Calculations on lutetium platinum silicide (LuPt₂Si₂) (space group P4/nmm) with DFT (r2SCAN) yield an unscreened Drude ħω_p of 5.10 eV, a smallest eigenvalue of the unscreened plasma frequency tensor of 4.44 eV, a lowest-energy plasmon of 19.13 eV, a Q_LSP (−ε′/ε″) at 633 nm of 0.15, a solar absorptance α_s (opaque) of 44 % and a T_lum (film thickness 10 nm) of 39 %.
Calculations on Y₂IrPd₃Ga₄ intermetallic (space group P4̄m2) with DFT (r2SCAN) yield an unscreened Drude ħω_p of 4.79 eV, a smallest eigenvalue of the unscreened plasma frequency tensor of 4.05 eV, a lowest-energy plasmon of 13.83 eV, a Q_LSP (−ε′/ε″) at 633 nm of 0.51, a solar absorptance α_s (opaque) of 36 % and a T_lum (film thickness 10 nm) of 34 %.
Calculations on Y2Ir2Zn3 (space group C2/m) with DFT (r2SCAN) yield an unscreened Drude ħω_p of 3.76 eV, a smallest eigenvalue of the unscreened plasma frequency tensor of 3.44 eV, a lowest-energy plasmon of 13.45 eV, a Q_LSP (−ε′/ε″) at 633 nm of 0.36, a solar absorptance α_s (opaque) of 40 % and a T_lum (film thickness 10 nm) of 32 %.
With DFT (r2SCAN), we obtain for Y3Rh9Sn3Si2 (space group P-62m) an unscreened Drude ħω_p of 2.42 eV, a smallest eigenvalue of the unscreened plasma frequency tensor of 1.37 eV, a lowest-energy plasmon of 18.33 eV, a solar absorptance α_s (opaque) of 44 %, a T_lum (film thickness 10 nm) of 26 % and an energy width ΔE of the hyperbolic window of 0.00 eV.
Calculations on LaAu (space group Cmcm) with DFT (r2SCAN) yield an unscreened Drude ħω_p of 4.14 eV, a smallest eigenvalue of the unscreened plasma frequency tensor of 3.97 eV, a lowest-energy plasmon of 11.88 eV, a Q_LSP (−ε′/ε″) at 633 nm of 0.75, a solar absorptance α_s (opaque) of 38 % and a T_lum (film thickness 10 nm) of 41 %.
With DFT (r2SCAN), we obtain for SnY₆As₂S₃ (space group C2/m) an unscreened Drude ħω_p of 3.89 eV, a smallest eigenvalue of the unscreened plasma frequency tensor of 3.82 eV, a lowest-energy plasmon of 16.50 eV, a solar absorptance α_s (opaque) of 61 %, a T_lum (film thickness 10 nm) of 52 % and an energy width ΔE of the hyperbolic window of 0.00 eV.
Calculations on Zr₄PdPt intermetallic (space group Cmmm) with DFT (r2SCAN) yield an unscreened Drude ħω_p of 4.20 eV, a smallest eigenvalue of the unscreened plasma frequency tensor of 3.93 eV, a lowest-energy plasmon of 12.77 eV, a Q_LSP (−ε′/ε″) at 633 nm of 0.15, a solar absorptance α_s (opaque) of 38 % and a T_lum (film thickness 10 nm) of 19 %.
With DFT (r2SCAN), we obtain for lithium strontium germanide (LiSrGe₂) (space group Pnma) an unscreened Drude ħω_p of 3.13 eV, a smallest eigenvalue of the unscreened plasma frequency tensor of 1.37 eV, a lowest-energy plasmon of 1.30 eV, an interband absorption edge of 0.43 eV, a transparency window width above the plasmon energy of 0.00 eV and a solar absorptance α_s (opaque) of 61 %.
Calculations on SrAg₂Sn₂ intermetallic (space group I4/mmm) with DFT (r2SCAN) yield an unscreened Drude ħω_p of 6.53 eV, a smallest eigenvalue of the unscreened plasma frequency tensor of 4.84 eV, a lowest-energy plasmon of 11.65 eV, a Q_LSP (−ε′/ε″) at 633 nm of 2.0, a solar absorptance α_s (opaque) of 30 % and a T_lum (film thickness 10 nm) of 56 %.
With r2SCAN+rVV10, we obtain for SrY6Te8 (space group Fm-3m) an unscreened Drude ħω_p of 3.90 eV, a lowest-energy plasmon of 15.42 eV, a solar absorptance α_s (opaque) of 62 %, a T_lum (film thickness 10 nm) of 79 % and an avg. Im ε_inter for λ from 800 to 2500 nm of 3.1.
Calculations on strontium magnesium platinum silicide (Sr₂MgPt₄Si₃) (space group P4̄m2) with DFT (r2SCAN) yield an unscreened Drude ħω_p of 4.33 eV, a smallest eigenvalue of the unscreened plasma frequency tensor of 3.53 eV, a lowest-energy plasmon of 14.84 eV, a Q_LSP (−ε′/ε″) at 633 nm of 0.66, a solar absorptance α_s (opaque) of 38 % and a T_lum (film thickness 10 nm) of 41 %.
With DFT (r2SCAN), we obtain for Pd₆Cu₂Ag intermetallic (space group Fmmm) an unscreened Drude ħω_p of 5.92 eV, a smallest eigenvalue of the unscreened plasma frequency tensor of 5.49 eV, a lowest-energy plasmon of 7.36 eV, a Q_LSP (−ε′/ε″) at 633 nm of 0.69, a solar absorptance α_s (opaque) of 30 % and a T_lum (film thickness 10 nm) of 27 %.
With DFT (r2SCAN), we obtain for barium gold zinc germanide (Ba₂Au₄Zn₃Ge) (space group P4̄m2) an unscreened Drude ħω_p of 3.71 eV, a smallest eigenvalue of the unscreened plasma frequency tensor of 2.45 eV, a lowest-energy plasmon of 10.38 eV, a Q_LSP (−ε′/ε″) at 633 nm of 0.73, a solar absorptance α_s (opaque) of 33 % and a T_lum (film thickness 10 nm) of 25 %.
Calculations on HfVRu₂ intermetallic (space group Fm3̄m) with DFT (r2SCAN) yield an unscreened Drude ħω_p of 3.42 eV, a lowest-energy plasmon of 10.64 eV, a solar absorptance α_s (opaque) of 41 %, a T_lum (film thickness 10 nm) of 12 % and an avg. Im ε_inter for λ from 800 to 2500 nm of 37.
With DFT (r2SCAN), we obtain for cobalt rhodium palladium arsenide (CoRhPd₂As₂) (space group P4̄m2) an unscreened Drude ħω_p of 2.90 eV, a smallest eigenvalue of the unscreened plasma frequency tensor of 2.47 eV, a lowest-energy plasmon of 17.63 eV, a solar absorptance α_s (opaque) of 46 %, a T_lum (film thickness 10 nm) of 25 % and an energy width ΔE of the hyperbolic window of 0.00 eV.
With DFT (r2SCAN), we obtain for Nb₄Zn intermetallic (space group Fmmm) an unscreened Drude ħω_p of 6.22 eV, a smallest eigenvalue of the unscreened plasma frequency tensor of 4.71 eV, a lowest-energy plasmon of 19.92 eV, a Q_LSP (−ε′/ε″) at 633 nm of 0.36, a solar absorptance α_s (opaque) of 32 % and a T_lum (film thickness 10 nm) of 22 %.
Calculations on Zr₂Pt₄Al₃ intermetallic (space group Cmce) with DFT (r2SCAN) yield an unscreened Drude ħω_p of 2.50 eV, a smallest eigenvalue of the unscreened plasma frequency tensor of 2.43 eV, a lowest-energy plasmon of 18.40 eV, a Q_LSP (−ε′/ε″) at 633 nm of 0.03, a solar absorptance α_s (opaque) of 46 % and a T_lum (film thickness 10 nm) of 28 %.
Calculations on ZrNiIn₅ intermetallic (space group P4/mmm) with DFT (r2SCAN) yield an unscreened Drude ħω_p of 4.77 eV, a smallest eigenvalue of the unscreened plasma frequency tensor of 3.70 eV, a lowest-energy plasmon of 12.64 eV, a solar absorptance α_s (opaque) of 38 %, a T_lum (film thickness 10 nm) of 16 % and an energy width ΔE of the hyperbolic window of 0.00 eV.
Calculations on YRhGa₄Al intermetallic (space group P4/mmm) with DFT (r2SCAN) yield an unscreened Drude ħω_p of 5.24 eV, a smallest eigenvalue of the unscreened plasma frequency tensor of 4.44 eV, a lowest-energy plasmon of 14.62 eV, a solar absorptance α_s (opaque) of 40 %, a T_lum (film thickness 10 nm) of 21 % and an energy width ΔE of the hyperbolic window of 0.00 eV.
Calculations on Sr2Zn5Al3 (space group P-4m2) with DFT (r2SCAN) yield an unscreened Drude ħω_p of 5.27 eV, a smallest eigenvalue of the unscreened plasma frequency tensor of 4.55 eV, a lowest-energy plasmon of 11.82 eV, a Q_LSP (−ε′/ε″) at 633 nm of 0.30, a solar absorptance α_s (opaque) of 34 % and a T_lum (film thickness 10 nm) of 24 %.
Calculations on Cr₂Ni₅Ru intermetallic (space group Immm) with DFT (r2SCAN) yield an unscreened Drude ħω_p of 4.22 eV, a smallest eigenvalue of the unscreened plasma frequency tensor of 4.13 eV, a Q_LSP (−ε′/ε″) at 633 nm of 0.22, a solar absorptance α_s (opaque) of 32 %, a T_lum (film thickness 10 nm) of 14 % and an energy width ΔE of the hyperbolic window of 0.00 eV.
With DFT (r2SCAN), we obtain for TiNi₂Zn intermetallic (space group Fm3̄m) an unscreened Drude ħω_p of 4.62 eV, a lowest-energy plasmon of 6.41 eV, a solar absorptance α_s (opaque) of 43 %, a T_lum (film thickness 10 nm) of 17 % and an avg. Im ε_inter for λ from 800 to 2500 nm of 30.
With DFT (r2SCAN), we obtain for barium platinum indium oxide (Ba₂PtInO₆) (space group Fm3̄m) an unscreened Drude ħω_p of 1.51 eV, a lowest-energy plasmon of 0.77 eV, a transparency window width above the plasmon energy of 0.71 eV, a solar absorptance α_s (opaque) of 81 %, a T_lum (film thickness 10 nm) of 84 % and an avg. Im ε_inter for λ from 800 to 2500 nm of 0.68.
Calculations on Ba₂AgAu₃In₄ intermetallic (space group P4̄m2) with DFT (r2SCAN) yield an unscreened Drude ħω_p of 4.28 eV, a smallest eigenvalue of the unscreened plasma frequency tensor of 3.58 eV, a lowest-energy plasmon of 9.80 eV, a Q_LSP (−ε′/ε″) at 633 nm of 0.76, a solar absorptance α_s (opaque) of 35 % and a T_lum (film thickness 10 nm) of 31 %.
Calculations on Y₄Rh₃Ga₁₆ intermetallic (space group P4/mmm) with DFT (r2SCAN) yield an unscreened Drude ħω_p of 2.97 eV, a smallest eigenvalue of the unscreened plasma frequency tensor of 2.09 eV, a lowest-energy plasmon of 14.69 eV, a Q_LSP (−ε′/ε″) at 633 nm of 0.00, a solar absorptance α_s (opaque) of 41 % and a T_lum (film thickness 10 nm) of 16 %.
With DFT (r2SCAN), we obtain for lanthanum gold germanide (La₃Au₄Ge₄) (space group Immm) an unscreened Drude ħω_p of 2.92 eV, a smallest eigenvalue of the unscreened plasma frequency tensor of 2.10 eV, a lowest-energy plasmon of 12.85 eV, a solar absorptance α_s (opaque) of 49 %, a T_lum (film thickness 10 nm) of 28 % and an energy width ΔE of the hyperbolic window of 0.00 eV.
Calculations on Zr2Au6Zn (space group C2/m) with DFT (r2SCAN) yield an unscreened Drude ħω_p of 3.62 eV, a smallest eigenvalue of the unscreened plasma frequency tensor of 3.17 eV, a lowest-energy plasmon of 11.86 eV, a solar absorptance α_s (opaque) of 46 %, a T_lum (film thickness 10 nm) of 22 % and an energy width ΔE of the hyperbolic window of 0.00 eV.
Calculations on TiCuGa intermetallic (space group P6₃/mmc) with DFT (r2SCAN) yield an unscreened Drude ħω_p of 3.47 eV, a lowest-energy plasmon of 15.56 eV, a solar absorptance α_s (opaque) of 48 %, a T_lum (film thickness 10 nm) of 28 % and an avg. Im ε_inter for λ from 800 to 2500 nm of 25.
Calculations on sodium europium sulfide (NaEuS₂) (space group R3̄m) with DFT (r2SCAN) yield an unscreened Drude ħω_p of 1.45 eV, a smallest eigenvalue of the unscreened plasma frequency tensor of 0.75 eV, a lowest-energy plasmon of 14.66 eV, a solar absorptance α_s (opaque) of 83 %, a T_lum (film thickness 10 nm) of 85 % and an energy width ΔE of the hyperbolic window of 0.14 eV.
With DFT (r2SCAN), we obtain for Mg₅InGa intermetallic (space group C2/c) an unscreened Drude ħω_p of 5.81 eV, a smallest eigenvalue of the unscreened plasma frequency tensor of 5.33 eV, a lowest-energy plasmon of 11.77 eV, a Q_LSP (−ε′/ε″) at 633 nm of 1.2, a solar absorptance α_s (opaque) of 19 % and a T_lum (film thickness 10 nm) of 14 %.
Calculations on YHf₄Rh₅ intermetallic (space group P4/mmm) with DFT (r2SCAN) yield an unscreened Drude ħω_p of 4.68 eV, a smallest eigenvalue of the unscreened plasma frequency tensor of 1.83 eV, a lowest-energy plasmon of 12.18 eV, a Q_LSP (−ε′/ε″) at 633 nm of 0.13, a solar absorptance α_s (opaque) of 42 % and a T_lum (film thickness 10 nm) of 41 %.
Calculations on Ca₂Ag₃GaAl₄ intermetallic (space group P4̄m2) with DFT (r2SCAN) yield an unscreened Drude ħω_p of 5.72 eV, a smallest eigenvalue of the unscreened plasma frequency tensor of 4.93 eV, a lowest-energy plasmon of 12.04 eV, a Q_LSP (−ε′/ε″) at 633 nm of 0.20, a solar absorptance α_s (opaque) of 32 % and a T_lum (film thickness 10 nm) of 28 %.